Simulation summary

According to r2SCAN meta-GGA, Ga substituting for Bi in rhombohedral BiAlO3 (R3c) (1 in 8) has a lattice constant a of 5.325 Å, a lattice constant c of 13.25 Å, a mean distance from the doped site to its 6 nearest neighbours of 2.114 Å and a change in volume per atom of -2.168 %.
According to r2SCAN meta-GGA, Hg_Al in In₃AlPAs₃ (#25) (1 in 4) has a substitution energy of 2.1 eV.
According to HSE12, a (11-20) slab of In₄AlN₂As₃ (#160) (3.9 Å film) has a calculated smallest direct gap of 2.753 eV.
At the MACE-MPA-0 (machine-learned potential) level, neutral Cᵢ in ScCu₂Zn₁₀ (#2) (26-atom cell, from the pure elements) shows a formation energy of 1.9 eV.
At the r2SCAN meta-GGA level, neutral Bᵢ in Ag₆Zn₆Sn (#12) (26-atom cell) shows a largest shift of a host atom of 0.623 Å.
According to r2SCAN+D3(BJ), a neutral Lu vacancy in Lu2AlNbO7 (Cm) (33-atom cell, from the pure elements) has a formation energy of 14.3 eV.
According to EAM (force field), the (100) surface of Fe3Pt2Ni (C2/m) (6.4 Å film) has a surface energy of 2.5 J/m².
At the DFT (PBEsol) level, Al_Si (next to 8 Mo and 2 Si) in tetragonal Mo₅Si₃ (1 in 18) shows a substitution energy of 0.8 eV.
At the HSE06 hybrid DFT level, neutral Ti_Ir in TiIr₂In (#123) (32-atom cell) shows a density of states within about 0.4 eV of the Fermi level of 0.333 states/eV per atom.
According to HSE06 hybrid DFT, a (010) slab of SmSeO₃Cl (#62) (3.6 Å film) has a net magnetic moment of 0.8 μB per atom.
According to HSE06 hybrid DFT, CaMgCu (P4/nmm) has a calculated band gap of 0.0 eV.
At the r2SCAN+D3(BJ) level, Se substituting for P (site 4 of 4) in Zr7P4 (P-1) (1 in 16) shows a density of states within about 0.4 eV of the Fermi level of 0.595 states/eV per atom.